Calculated properties

orthorhombic As2 Ba1 Mg1 Sr1 [Cmc21] by MS1 (remark: doubtful: it includes the strain energy of another functional's geometry) => formation energy -1.2 eV per atom
tetragonal Bi2 Ca3 O2 Sr2 [P-4m2] by SevenNet-0 (machine-learned potential) => shear modulus (Hill average) 19.07 GPa, Young's modulus (Hill average) 50.01 GPa, highest zone-centre vibration of the computed cell 358.8 cm⁻¹, energy of mixing from Sr5Bi2O2 and Ca5Bi2O2 in the P4/mmm structure 3.261 meV/atom, Poisson's ratio (Hill average) 0.311, longitudinal speed of sound in a polycrystal 3.685 km/s
monoclinic Mg3 Pd1 Zn1 [C2/m], (001) face, 11.3 Å film by MS-B86bl (remark: doubtful: it includes the strain energy of another functional's geometry) => surface energy 1.1 J/m²
Co2Pt, (001) film, about 11 Å thick, with Ni for the outermost Co by DFT-LDA => theoretical band gap 0.0 eV
chalcopyrite ZnSiP2 [I-42d] by hybrid DFT (HSE06) => formation energy -0.4 eV per atom; vs observed: formation enthalpy -123.9 kJ/mol
ScZrBi [P4/nmm], (001) surface, 7.9 Å film by DFT (r2SCAN) => density of states within about 0.2 eV of the Fermi level 0.736 states/eV per atom
monoclinic C4 N4 Ta1 Zr7 [Pm], Hf_Zr defect (site 5 of 7), 7.14% Hf by optB88-vdW => density of states within about 0.4 eV of the Fermi level 0.313 states/eV per atom
VAu3 [P63/mmc], (0001) surface, 4.6 Å film by MS-PBEl (remark: not the ground state; doubtful: it includes the strain energy of another functional's geometry) => surface energy 0.9 J/m²
trigonal Hg1 S2 Sn1 [P-3m1] by hybrid DFT (HSE06) (remark: doubtful: it includes the strain energy of another functional's geometry) => formation energy -0.3 eV per atom
tetragonal gadolinium cuprate [I4/mmm] by r²SCAN+SOC => magnetic moment 2.0 μB per atom
orthorhombic Na2 S6 Sn2 Zn1 [Fdd2], In_Sn defect, 1 in 8 by hybrid DFT (HSE06) => substitution energy 1.0 eV
cubic Al2 Np1 [Fd-3m] by optB86b-vdW => density of states within about 0.4 eV of the Fermi level 1.922 states/eV per atom, spin polarisation near the Fermi level 68.40 %, largest spin moment on one atom 3.805 μB; vs observed: ordered moment 1.6 μB (MgCu2 type, for Np)